DFT results

Compound & Case & Theory & Remark & on-site force constant of H along the softest direction [eV/Å²] & on-site IFC of H (intermediate axis) [eV/Å²] & on-site IFC of H (stiffest axis) [eV/Å²] \\
\hline
zinc-blende ZnTe & H interstitial, defect charge of -1 & DFT-PBEsol & rough, as an atom is too loosely held to be harmonic & 1.5 & 4.3 & 6.3 \\